Computed values

With r2SCAN, we obtain for RbCdAlF6 (space group No. 216) a formation energy from the elements of -3.23 eV per atom.
Calculations on TlAlF6 (space group No. 148) with r²SCAN+rVV10 yield a formation energy from the elements of -2.95 eV per atom.
Calculations on Cs3ScICl5 (space group No. 15) with r²SCAN+rVV10 yield a formation energy from the elements of -2.34 eV per atom.
Calculations on CsIrPtGe3 (space group No. 156) (treated as non-magnetic) with r²SCAN+rVV10 yield a formation energy from the elements of -0.24 eV per atom.